Computed values

MoCl5 adsorbed on fluorinated bixbyite In2O3(111) with 3.4 bridging F per nm², coverage 0.56 per nm², intact
functional: rev-vdW-DF2//r2SCAN+rVV10
remark: not checked against measurements; at best metastable, as a reacted form is lower in r2SCAN+rVV10; a bond of the surface opens
adsorption energy (negative if bound): -1.77 eV

amorphous Ga-Zn oxide (Ga:Zn = 1:5), O atom (bonded to 4 Zn; 3.25 Å from the defect) at interstitial H (charge -1; as a hydroxyl; nearest metals Zn at 2.3 Å, Zn at 2.4 Å, Zn at 2.5 Å, Ga at 2.5 Å and Zn at 2.7 Å)
functional: LAK on r2SCAN geometries
remark: such values missed their lab check; a learned potential made the glass; metals trap two of the electrons, and in HSE06 such forms are almost never as stable as charge +1; includes a lasting rearrangement of the glass
quadrupole coupling C_Q of ¹⁷O: 0.98 MHz

amorphous In-Ga-Zn oxide (In:Ga:Zn = 2:1:3), O atom (bonded to 4 Zn; 3.47 Å from the defect) at an O vacancy (charge +2; the missing O was bonded to 2 In and 1 Zn; nearest metals Zn at 2.3 Å, In at 2.3 Å, In at 2.8 Å, In at 3.1 Å and In at 3.2 Å)
functional: DFT (r2SCAN)
remark: such values missed their lab check; a learned potential made the glass
quadrupole coupling C_Q of ¹⁷O: -2.17 MHz
field-gradient asymmetry η: 0.70

antimonselite (Sb2Se3), Pt incorporated on the Sb sublattice, on the 4c site with 6 Se neighbours at a mean 2.95 Å
functional: hybrid DFT (HSE06)
remark: spin-orbit coupling matters here, and is left out; less sure for a partly filled d or f shell; a charge may not be stable
transition level above valence band (-1/-3): 1.29 eV
transition level below conduction band (-1/-3): 0.16 eV

reaction Cu(C2H4)* → Cu* + C2H4* on Al/Cu-terminated η2-CuAl(001) (axes b < c < a)
functional: r2SCAN+rVV10//rev-vdW-DF2
remark: the same calculation in rev-vdW-DF2 missed its lab check
activation barrier from the adsorbed reactant: 0.90 eV

bare W(110), N atom (bonded to 2 C and Si, and to W of the surface) of intact adsorbed SiMe3(NEt2), coverage 0.88 per nm²
functional: RPBE ΔSCF on r2SCAN+rVV10 geometries
remark: its lab check passed, but had no case like this
core-level N 1s binding energy (from the Fermi level, calibrated to one measured line): 399.32 eV

reaction N2O* → N2* + O* on Ru(0001) precovered with 2.9 TMM per nm², 1.02 nm² cell, tmm: trimethylenemethane
functional: harmonic transition-state theory on RPBE//rev-vdW-DF2
remark: the saddle has no imaginary mode on a rigid slab; the saddle is mainly another motion than the bond's breaking; the reactant is unbound in this method, so this means little
log10 of the forward rate constant in s⁻¹ (200 °C): 12.1
log10 of the forward rate constant in s⁻¹ (300 °C): 12.4
log10 of the forward rate constant in s⁻¹ (400 °C): 12.5

O interstitial near the amorphous ZrO2/amorphous Al2O3 interface, 2.6 Å into the amorphous Al2O3 from interface 2, bonded to 2 Al + 1 O at charge +2, bonded to 3 Al at charge -2
functional: hybrid DFT (HSE06)
remark: one site in one model; the defect moves or rebonds away from this site; its depth differs with its charge; this method missed its lab check
isotropic O-17 hyperfine coupling of the atom with the most spin (charge state -1): -48.3 MHz